Computed values

compound & theory & remark & segregation energy from the same defect in bulk WSi2 (negative if bound) [eV] \\
\hline
diffusion of the pair of substitutional P and a vacancy on Si sites along the (114)[1-10] symmetric tilt grain boundary in C11b WSi2 & DFT (r2SCAN) & not checked against measurements & -1.68 \\